Simulation summary

Formula & Space group & Case & Theory & Remark & Substitution energy [eV] \\
\hline
cubic Pb$_2$AlNbO$_6$ & Fm$\bar{3}$m, #225 & point defect Bi$_\text{Pb}$, 1 in 8 & AM05 & doubtful: it includes the strain energy of another functional's geometry & 1.76 \\